monoclinic Na₃Cr₂SbTe₆ in #12
functional: r2SCAN+rVV10
minimum chromium–tellurium bond distance d_min: 2.79 Å
minimum antimony–tellurium bond distance d_min: 3.01 Å
minimum sodium–tellurium bond distance d_min: 3.09 Å

tetragonal CaZn₁₁ in #141
functional: r²SCAN
density of states at the Fermi energy: 0.17 per eV per atom

monoclinic La₃IrNSe in #11
functional: HSE06
calculated fundamental gap including spin–orbit effects: 0.00 eV

tetragonal YSc₂Ga₂ in #127
functional: r²SCAN
plasma frequency ωp: 2.76 eV
root-mean-square Fermi velocity: 3.96 ×10⁵ m/s
interconnect figure of merit ρλ: 28.0 ×10⁻¹⁶ Ω m²
minimum plasma energy ħω_p: 1.86 eV
maximum plasma energy ħω_p: 3.99 eV
ρ × λ (best axis): 15.2 ×10⁻¹⁶ Ω m²

orthorhombic CaIn₄Ga₂ in #65
functional: r²SCAN
bare Drude plasma energy: 6.00 eV
lowest of the three principal unscreened plasma energies: 5.87 eV
lowest bulk plasmon energy: 11.65 eV
quasi-static Q_LSPR (−ε1/ε2) at 633 nm: 0.81
fraction of incident sunlight absorbed by an opaque specimen: 23 %
luminous transmittance T_lum for a 10 nm thin film: 14 %

tetragonal Ta₉VO₂₅ in #82
functional: r²SCAN
number of electrons in occupied 5d states per Ta atom: 2.3
barycentre of the filled part of the Ta 5d band referenced to the valence band edge Ev: -3.79 eV
number of electrons in occupied 3d states per V atom: 2.9
barycentre of the filled part of the V 3d band referenced to the valence band edge Ev: -3.27 eV
number of electrons in occupied 2p states per O atom: 4.9
barycentre of the filled part of the O 2p band referenced to the valence band edge Ev: -2.48 eV

ScFe2Si2 in I4/mmm
functional: r²SCAN
remark: metallic, and in good metals electrons carry most of the heat
bulk/shear modulus ratio: 2.13
longitudinal sound velocity: 6.64 km/s
shear wave velocity: 3.57 km/s
mean acoustic wave velocity: 3.99 km/s
T_Debye: 488 K
κ_min: 1.3 W m⁻¹ K⁻¹

hexagonal cobalt (Co) in #191
functional: r²SCAN
average QTAIM atomic volume of Co: 10.8 Å³